Simulation summary

Within r²SCAN, the (010) face of Sc2Tc3Si4 (space group P2_1/c) is found to have a surface energy γ of 2.2 J/m².